Computed values

## (2×1)-reconstructed Si(100) surface with one Cl per dimer atom, of which 6.8 per nm² are then replaced with F, recoil ejection of SiF from the surface, kick along the outward normal to the group SiF as a whole, which has 3 Si-Si bonds to the surface and whose Si lies 1.51 Å below the highest atom, 1.18 nm² cell at 0 K, one trajectory after a recoil of 8.553 eV
r²SCAN molecular dynamics results
magnetic moment within the SiF's atomic spheres (at 8.97 fs): 0.00 μB
magnetic moment within the SiF's atomic spheres (at 18.76 fs): 0.00 μB
magnetic moment within the SiF's atomic spheres (at 30.52 fs): 0.17 μB
magnetic moment within the SiF's atomic spheres (at 45.05 fs): 0.13 μB
magnetic moment within the SiF's atomic spheres (at 60.56 fs): 0.00 μB
magnetic moment within the SiF's atomic spheres (at 79.95 fs): 0.00 μB